Compound & System & Functional & Remark & Outward z-displacement of HF at time 136.3 fs [Å] & Outward z-displacement of HF at time 163.3 fs [Å] & Outward z-displacement of HF at time 191.8 fs [Å] \\
\hline
initially clean Ge(100)-p(2×2) (asymmetric dimers) with 6.3 HF/nm² added & recoil ejection of HF from the surface, HF launched outward along the normal with 1.415 eV, all its atoms at one velocity, no covalent anchoring, F topmost atom, cell area 1.28 nm², 0 K, one run & r²SCAN molecular dynamics & may be off, as the trajectory didn't conserve energy well & 3.53 & 4.02 & 4.52 \\